DFT results

| Compound | Symmetry | Functional | Result | experiment |
|---|---|---|---|---|
| 14H-silicon carbide | P3m1 | r²SCAN shifted to the HSE06 gap | long-wavelength limit of the optical refractive index n∞ 2.50; high-frequency relative permittivity 6.24; refractive index at 589 nm 2.57; static electronic birefringence 0.030; birefringence at a wavelength of 589 nm 0.037; constringence 31 | SiC (phase not stated): size of the birefringence 0.043 (single crystal, at 589 nm); SiC (wurtzite, P63mc): refractive index 2.648 (at 589.5 nm); SiC (α): electronic permittivity 6.7 (from n squared) |
| Ir2ZrY2 | Immm | DFT-r2SCAN | mean atomic volume 22.2 Å³ per atom | - |
| BaNi2(PO4)2 | R-3 | r²SCAN+U | site-averaged Ni spin moment (incl. induced contributions) 2 μ_B | - |
| RuRhLa2O8 | P-1 | r²SCAN shifted to the HSE06 gap | long-wavelength limit of the optical refractive index n∞ 2.70; high-frequency relative permittivity 7.27; refractive index at 589 nm 3.02; static electronic birefringence 0.597; birefringence at a wavelength of 589 nm 1.198; photon energy at which the direct absorption coefficient reaches 1 μm⁻¹ 1.30 eV | - |
| Ti2Nb2GaC3 | P63/mmc | DFT-r2SCAN | wavelength at the reflectance minimum 720 nm; dip reflectance 57 % | - |
| SnTiO4 | I-4m2 | r²SCAN + spin-orbit coupling | Eg (r2SCAN+SOC) 2.77 eV | - |
| Zn4Au2Ag5 | C2/m | DFT-r2SCAN | mean atomic volume 16.1 Å³ per atom | - |
| cubic perovskite strontium metasilicate | - | DFT-HSE06 | calculated direct gap Eg^dir 5.42 eV; bandgap calculated with spin–orbit coupling (SOC) 4.72 eV | - |
| MgCa2Sr2 | I4/mmm | DFT-r2SCAN | calculated E_gap 0.00 eV | - |
| WSnF5 | C2/c | r²SCAN+U | site-averaged W spin moment (incl. induced contributions) 3 μ_B | - |
| Ca2NiRhGe4 | Amm2 | DFT-r2SCAN | absorptive part ε2 of the interband dielectric function averaged from 800 to 2500 nm 25 | - |
| Gd6IrO12 | R-3 | DFT-r2SCAN | Bader volume averaged over Gd sites 14.6 Å³; Bader volume averaged over Ir sites 11.0 Å³; Bader volume averaged over O sites 14.1 Å³ | - |